DFT results

Pt5Te4 (#14)
functional: r2SCAN
bulk elastic modulus: 124 GPa

SrTi2SnO6 (#107), pair: Sn Sr
functional: a learned potential, in random cells that it relaxed and DFT didn't
chemical ordering energy from an ML potential on its own optimized structures, without DFT reoptimization: 0.0 meV atom⁻¹

YTiRuO6 (#12)
functional: HSE06
calculated direct band gap: 2.76 eV
calculated SOC-corrected band gap: 2.71 eV
ρ_calc: 5.10 g/cc
formation energy with respect to competing phases: 1 meV atom⁻¹

Be2NiO3 (#131), temperature: 300
functional: Boltzmann equation in r2SCAN
average phonon linewidth-to-frequency ratio at 300 K from the Boltzmann transport equation with r2SCAN: 0.22 %
fraction of the phonon thermal conductivity carried by interband tunneling at 300 K (r2SCAN BTE): 0.26 %

Mo5Si2As (#69)
functional: r2SCAN
volume per atom: 14.5 Å3/atom

Au3Ga (#64)
functional: r2SCAN, from the optical spectrum
Drude plasma frequency: 6.29 eV

NaCuO2 (#63)
functional: r2SCAN+U
magnetic moment per atom: 0.00 Bohr magnetons per atom

Ta2VMn3 (#164)
functional: G0W0 from r2SCAN
G0W0 quasiparticle lifetime of electrons 2 eV above the Fermi level: 10.6 fs
electron inelastic mean free path λ at 2 eV in the G0W0 approximation: 2.4 nm
electron inelastic mean free path λ at 5 eV in the G0W0 approximation: 0.8 nm
G0W0 hole lifetime at 2 eV: 8.1 fs
inelastic scattering length of holes at 2 eV in the G0W0 approximation: 2.1 nm